Crystal	Symmetry	Functional	Result
UCs₂I₄Cl₂	C2/m, monoclinic	r²SCAN+U	conduction-band density-of-states effective mass 9.1 m_0; conduction-band effective DOS at 300 K 6.9e+20 cm^-3; energy difference from the first conduction band to the next with the same spin 0.00 eV; energy offset to the CBM of the other spin channel 0.96 eV; hole effective mass 2.0 m_0; density of states effective mass of holes 1.2 m_0
La$_{4}$MgZn$_{2}$Al	R$\bar{3}$m	r²SCAN	shear modulus G 22.7 GPa; E 57.9 GPa; negative ratio of transverse to axial strain 0.28; density ρ 5.46 g/cm3; inverse volume compressibility 43.0 GPa; universal anisotropy factor A$_{U}$ 1.2
Y$_{6}$Ru$_{5}$Ag	Immm	r²SCAN	volume-normalised absorption cross-section of a small spherical particle in water over 400–700 nm 20 μm²/μm³; volume-normalised absorption cross-section of a small spherical particle in water over 700–1350 nm 6.2 μm²/μm³
Li$_{6}$Np$_{2}$O$_{7}$	P$\bar{1}$	r²SCAN	hole mass along the b-axis 12 m_0
CsRb$_{2}$CdBr$_{5}$	I4/mcm	r²SCAN+rVV10 shifted to the HSE06 gap	n(E ⊥ c) at 589 nm 1.76; index of refraction along c at a wavelength of 589 nm 1.78
C15 GdFe$_{2}$	-	r²SCAN	optical dielectric constant (real part, 633 nm) 0.77; imaginary permittivity ε″ at 633 nm 25
V$_{2}$IrN	R3m	r²SCAN	total DOS at the Fermi energy calculated with SOC 0.74 per eV per atom; cohesive energy including spin-orbit coupling 6.04 eV/atom
YPt2GaAl	I-4m2	r²SCAN	shear modulus G 18.0 GPa; E 51.8 GPa; negative ratio of transverse to axial strain 0.44; density ρ 10.3 g/cm3; inverse volume compressibility 134 GPa; universal anisotropy factor A$_{U}$ 14